Calculated properties

At the PBEsol level, Ti2B [R3m] shows a phonon-limited basal-plane resistivity at 300 K of 48.20 μΩ-cm, a 300 K lattice-scattering resistivity along c of 252.8 μΩ-cm, a λe-ph of 0.749 and an electronic mean free path ℓ at 300 K of 2.954 nm.
According to PBEsol, WCoGe [P6_3mc] (remark: doubtful) has a phonon-limited basal-plane resistivity at 300 K of 115.1 μΩ-cm, a 300 K lattice-scattering resistivity along c of 71.98 μΩ-cm, a λe-ph of 0.898 and an electronic mean free path ℓ at 300 K of 1.490 nm.